crystal  case  method  remark  ¹⁷O quadrupolar coupling constant C_Q [MHz]
amorphous In-Ga oxide (In:Ga = 1:2)  O atom (bonded to 3 Ga at 1.87 to 1.94 Å), defect-free, quenched sample 2  HSE06 on r²SCAN geometries  such values missed their lab check; a learned potential made the glass  5.07